DFT results

tetragonal Hf3Ba4O10 [I4/mmm] / r2SCAN / elongation of the equilibrium morphology: 1 / Wulff shape flatness: 1.88 / fractional area of the dominant set of symmetry-equivalent faces on the Wulff polyhedron: 50 % / Wulff-shape surface energy Σγ_hkl A_hkl/ΣA_hkl: 0.89 J m⁻² / formation energy of a 5-nanometer particle: -3.434 eV/atom / Wadell sphericity of the Wulff polyhedron: 0.82
1H-AlCaSi / r2SCAN / mean atomic volume: 22 Å^3/atom
Zr3C2 [R-3m], dilute Au solute / r2SCAN / dilute heat of solution of Au: 1.38 eV / enthalpy of solution of Au at saturation: 2.84 eV / Au impurity relaxation volume Ω_rel: 19.1 Å³
orthorhombic GaY3S2 [Cmcm], neutral Va_Y center / r2SCAN+rVV10 / vacancy-induced change in total magnetic moment: 0.00 μ_B
orthorhombic AlMg2AgSe4 [Pmn21], (2 3 0) face / r2SCAN / specific surface energy: 0.4 J m⁻²
Li2PtSb [F-43m], (110) surface / r2SCAN+rVV10 / work function φ: 4.2 eV
In4As3P [P-43m], interstitial H / r2SCAN+rVV10 / relaxation volume of one H interstitial: 11.0 Å³ / change in total magnetization of the cell upon insertion of one H atom: 0.93 μ_B
monoclinic Gd2O3 [C2/m] / r2SCAN+rVV10 / elongation of the equilibrium morphology: 1.01 / Wulff shape flatness: 1.21 / fractional area of the dominant set of symmetry-equivalent faces on the Wulff polyhedron: 25 % / Wulff-shape surface energy Σγ_hkl A_hkl/ΣA_hkl: 1.226 J m⁻² / formation energy of a 5-nanometer particle: -3.631 eV/atom / Wadell sphericity of the Wulff polyhedron: 0.89